DFT results

When In2TeS2 (I41md) (carriers: electrons) is calculated with a model fitted to full electron-phonon transport (PBEsol, on bands fitted to HSE06's, with spin-orbit coupling), the peak directionally averaged thermoelectric power factor for electrons, predicted by a model fit to full matrix elements is 4.2 μW/(cm K²).